DFT results

compound, system, functional, remark, result
the aqueous cleavage of the Si-N bond of Si(NH2)F2-NHSiH3 (a cluster model of silicon nitride) by F⁻, "3 further explicit waters, etchant at 1 mol/L, associative path", r2SCAN-D4/SMD//B3LYP-D4, this method missed its lab check, "Gibbs energy of the seventh transition state relative to the separated reactants (Si-N breaks, 25 °C) 10.8 kJ/mol; Gibbs energy of the product complex relative to the separated reactants (25 °C) -56.7 kJ/mol"
aqueous cleavage of the Si-N bond of Si(NH2)2(OH)-NHSiH3 (a cluster model of silicon nitride) by acetic acid, "1 M etchant, 3 more waters treated explicitly, associative channel", r2SCAN-D4/SMD//B3LYP-D4, this method missed its lab check, "Gibbs energy of the seventh transition state relative to the separated reactants (Si-N breaks, 25 °C) 8.5 kJ/mol; Gibbs energy of the product complex relative to the separated reactants (25 °C) -56.0 kJ/mol"
the aqueous oxidation of the Ge-Ge bond of GeF3-GeH3 (a cluster model of germanium) by HO2⁻, "3 further explicit waters, etchant at 1 mol/L, multistep oxidation", ωB97M-V/SMD//B3LYP-D4, "this method missed its lab check; probably too high, as this functional overestimates saddles with a long O-O bond", "Gibbs energy of the seventh transition state relative to the separated reactants (Ge-O forms, O-O breaks and H transfer, 25 °C) 23.9 kJ/mol"